Calculated properties

CdGaSbTe (space group R3m) was studied in r2SCAN+rVV10, where its mean phonon frequency ⟨ω⟩ for Cd atoms equals 100 1/cm, its mean phonon frequency ⟨ω⟩ for Ga atoms equals 157 1/cm, its mean phonon frequency ⟨ω⟩ for Sb atoms equals 123 1/cm and its mean phonon frequency ⟨ω⟩ for Te atoms equals 112 1/cm.
Within r²SCAN, SrGa2O4 (space group Ama2) is found to have a refractive index for polarisation parallel to the a-axis of 1.757, a refractive index n_b (E ∥ b) of 1.775 and a n (E ∥ c) of 1.789.
Cs2RbMn2F7 (space group I4/mmm) was studied in r2SCAN+U, where its mean on-site interatomic force constant (IFC) for Cs equals 45 N/m, its mean on-site interatomic force constant (IFC) for Rb equals 41 N/m, its mean on-site interatomic force constant (IFC) for Mn equals 157 N/m and its mean on-site interatomic force constant (IFC) for F equals 65 N/m.
Within r²SCAN, BeS (beryllium sulphide) (space group R3m) (at 300 kelvin) is found to have a cutoff frequency for 50% of the phonon heat transport in 100 nm grains of 205 1/cm and a cutoff frequency for 90% of the phonon heat transport in 100 nm grains of 286 1/cm.
CaP2 (space group P21/c) was studied in r2SCAN with spin–orbit coupling (remark: The undoped crystal's own electrons and holes change the coefficient by 10 μV/K or more up to 10¹⁸ per cm³ at 900 K, and the second set's often at heavier doping and lower temperature too. Those values hang on the gap, and on giving electrons and holes the same relaxation time. r2SCAN usually makes a gap too narrow. HSE06 gives these bands a gap of 1.52 eV), where its intrinsic conductivity normalised by the scattering time τ along the axis of highest σ at 600 K equals 0.00028 ×10¹⁸ per Ω m s, its intrinsic conductivity normalised by the scattering time τ along the axis of highest σ at 900 K equals 0.016 ×10¹⁸ per Ω m s, its undoped electrical conductivity normalised by relaxation time τ (second principal axis, 600 K) equals 0.00015 ×10¹⁸ per Ω m s, its undoped electrical conductivity normalised by relaxation time τ (second principal axis, 900 K) equals 0.0084 ×10¹⁸ per Ω m s, its undoped electrical conductivity over relaxation time along the third principal axis at 600 K equals 0.00010 ×10¹⁸ per Ω m s and its undoped electrical conductivity over relaxation time along the third principal axis at 900 K equals 0.0067 ×10¹⁸ per Ω m s.
BaAgAuSiTe4 (space group C2) was studied in r2SCAN+rVV10, where its specific heat at constant volume at 298 K equals 0.195 kJ/(kg K).
SrSnS3 (space group Pnma) (at 600 kelvin) was studied in r²SCAN, where its cutoff frequency for 50% of the phonon heat transport in 100 nm grains equals 52 1/cm and its cutoff frequency for 90% of the phonon heat transport in 100 nm grains equals 140 1/cm.
Er6CoBr10 (space group P-1) was studied in r2SCAN+rVV10 (remark: 4f levels left out), where its hull distance equals 0.0 meV/atom, its ρ_calc equals 6.24 g/cm³ and its non-4f contribution to the total magnetic moment equals 1 μB per formula unit.
Within r²SCAN, LaCrOS2 (space group Pnma) (at 600 kelvin) is found to have a lattice thermal conductivity of 3.5 W/m·K, an isotopically pure lattice thermal conductivity of 3.5 W/m·K, a κ_ph with boundary scattering for 100 nm grains of 2.7 W/m·K, a lattice component of thermal diffusivity of 1.5 mm²/s, an isochoric heat capacity Cv of 2.26 MJ/(m³ K) and a specific-heat-weighted anharmonic phonon linewidth in percent of frequency of 2.2.
Within HSE06 with spin–orbit coupling, p-type carriers in BaSrCu2Se2F2 (space group P4mm) is found to have a Seebeck coefficient α for a doping density of 1e+18/cm³ at 900 K of 700 μV K⁻¹, a Seebeck coefficient α for a doping density of 1e+19/cm³ at 900 K of 502 μV K⁻¹, a Seebeck coefficient α for a doping density of 1e+20/cm³ at 900 K of 307 μV K⁻¹ and a Seebeck coefficient α for a doping density of 1e+21/cm³ at 900 K of 130 μV K⁻¹.
Within r²SCAN, double perovskite Ba2DySbO6 is found to have a high-frequency dielectric constant of 3.97, an ionic dielectric constant ε_ion of 17.8, a refr. index of 1.99, a birefringence Δn of 0.000, a sub-gap reflectivity R of 0.110 and an electronic polarisability of 17.8 Å³ per formula unit.
Within r2SCAN with spin–orbit coupling, perovskite CaZrS3 (space group Pnma) is found to have an intrinsic a-axis conductivity per unit relaxation time (σ_a/τ) at T = 900 K of 0.00072 ×10¹⁸ per Ω m s, a σ_bb/τ at zero doping and T = 900 K of 0.00086 ×10¹⁸ per Ω m s and a c-axis electrical conductivity per relaxation time σ/τ of the undoped material at 900 K of 0.00059 ×10¹⁸ per Ω m s.